Calculations on C on B's site next to a vacancy of N in BN (F-43m) (charge +1, spin 1/2, about C3v symmetry, nucleus: B with 3 N at 1.52 to 1.54 Å, 2.75 Å from the atom with the most spin, mean of 3 alike) with r²SCAN on HSE06 geometries yield an e²qQ/h for ¹¹B of 1.78 MHz and an integrated spin magnetization in the atom's Voronoi volume of 0.073 electrons.